DFT results

## Si–Ge bond cleavage in Si(GeH3)2(OH)-GeH3 (a cluster model of SiGe) by HF in aqueous solution, extra explicit waters: 3, etchant: 1 M, mechanism: associative
r²SCAN-D4/SMD//B3LYP-D4 results
remark: this method missed its lab check; ωB97M-V's barriers for Ge and SiGe are far above those from measured etch rates
Gibbs energy of activation at 25 °C taken as the largest increase from the reactants or any preceding minimum: 73.6 kJ mol⁻¹
per-bond log10 TST rate (rate in s⁻¹) for 1 M etchant at T = 25 °C: -0.1